DFT results

monoclinic beryllium mercury telluride (BeHg4Te5) (Cm), (010)-oriented surface, 6.7 Å thick film by DFT (r2SCAN) → electron affinity 3.98 eV
barium gallium aluminum telluride (BaGaAlTe4), slab cut parallel to the (100) plane, ~8 Å thick, indexed on the ordered crystal's axes, outermost Te replaced by S by DFT (PBEsol) → electron affinity 3.29 eV
HfSnPtS6 (P312), sheet, 1 layer by hybrid DFT (HSE06) → electron affinity 4.69 eV
Ga2SSeTe (Cm), (010) surface, 7.8 Å film by hybrid DFT (HSE06) → electron affinity 3.54 eV
C3NH5Br, I_Br in a sheet, doped with 16.7% iodine by DFT (PBEsol) (remark: doubtful) → electron affinity 2.99 eV
rhombohedral potassium lutetium oxide (KLuO2) (R-3m), (11-20)-oriented surface, 5.0 Å thick film by DFT (PBEsol) → electron affinity 1.80 eV
cadmium silicon phosphide chalcopyrite (110), 6.0 Å thick film by DFT (r2SCAN) → electron affinity 4.67 eV
monoclinic AgH3NBr (010) (P2_1/m), 14.8 Å thick film by DFT (PBEsol) → electron affinity 2.81 eV
tetragonal rubidium gadolinium telluride (RbGdTe4) (P4/nbm), (100)-oriented surface, 10.1 Å thick film by HSEsol → electron affinity 3.54 eV
monoclinic BiAs3Se6 (010) (P2_1/m), 5.7 Å thick film by HISS+SOC → electron affinity 4.82 eV
orthorhombic potassium sodium palladium sulfide (KNaPdS2) (Cmc2_1), (010)-oriented surface, 16.5 Å thick film by HISS → electron affinity 2.83 eV
tantalum molybdenum rhenium sulfide (TaMo3ReS10), W_Mo (site 3 of 3) in a sheet, on 1 of 6 sublattice sites by optB88-vdW → electron affinity 4.79 eV
tetragonal B2NP (100) (P-4m2), 13.0 Å thick film by TPSS → electron affinity 4.69 eV
Ag3Te (P63/mmc), (0001) surface, 4.7 Å film by r2SCAN+SOC → electron affinity 4.03 eV
RhPCl2, Te_P in a sheet, on 1 of 9 sublattice sites by AM05 (remark: doubtful) → electron affinity 5.44 eV
cesium silver bromide (CsAgBr2), slab cut parallel to the (100) plane, ~10 Å thick by DFT (PBEsol) → electron affinity 3.24 eV